Computed values

- MnZrGe (P6̄2m, no. 189), constrained to the TaMnGe lattice: r²SCAN net moment 0.8 μB/atom
- IrFe₇ (I4/mmm, no. 139): SevenNet-0 (machine-learned potential) elastic constant C44 84.62 GPa, Poisson's ratio (Hill average) 0.405, longitudinal speed of sound in a polycrystal 5.309 km/s, transverse speed of sound in a polycrystal 2.123 km/s, elastic Debye temperature 309.7 K
- Al₂SSe₂ (I4₁md, no. 109), 2 GPa: HSE06 calculated band gap 3.4 eV
- Ga₂SbAs (Cm, no. 8), Cm configuration, 54% heteroatomic pairs: PET-OMat-S (machine-learned potential) volume 27 Å³/atom
- calcium zirconate (Cmcm, no. 63): r²SCAN density 4.530 g/cm³, mean distance to the nearest neighbour 2.156 Å, lattice constant a 8.029 Å, lattice constant b 8.089 Å, lattice constant c 8.096 Å, mean distance from the Ca site to its first shell of neighbours 2.639 Å; vs experimental value: CaZrO3 (perovskite type, Pnma): density 4.621 g/cm³ (X-ray cell volume)
- AuCu₅Co₄Hf₆ (Amm2, no. 38), 4 GPa: PBEsol calculated band gap 0.0 eV
- Rb₃Cl₂Br (P3̄m1, no. 164): PET-OMAD-S+D3(BJ) (machine-learned potential) elastic constant C44 15.64 GPa, Poisson's ratio (Hill average) 0.297, longitudinal speed of sound in a polycrystal 3.013 km/s, transverse speed of sound in a polycrystal 1.618 km/s, elastic Debye temperature 165.1 K
- C8O4S2 (Pca21): mBJ hole mass (harmonic mean over directions) 3.295 m_e
- Ti₂TaSe₆ (C2/m, no. 12): PBEsol (remark: doubtful: it includes the strain energy of another functional's geometry) energy of formation -1.0 eV/atom
- W₂PbSrS₈ (I4̄, no. 82): HSE06 calculated smallest direct gap 1.939 eV
- Sc5Sb4Te (Immm): MACE-MPA-0 (machine-learned potential) energy of formation -1.0 eV/atom
- Cd₄OS₃ (Pmn2₁, no. 31): HSE06 calculated band gap 1.8 eV
- CuNiRu (Imm2, no. 44), 5 GPa: PBEsol volume 12 Å³/atom
- Be₃MgSe₄ (P4̄3m, no. 215), (001)-plane biaxial strain: -1.5%: r²SCAN mean electron mass 0.41 m_e
- WPd₃SSe₄ (P3m1, no. 156): HSE12s density of states within about 0.2 eV of the Fermi level 0.331 states/eV per atom
- BiInRb₂Br₆ (R3, no. 146): r²SCAN volume 40 Å³/atom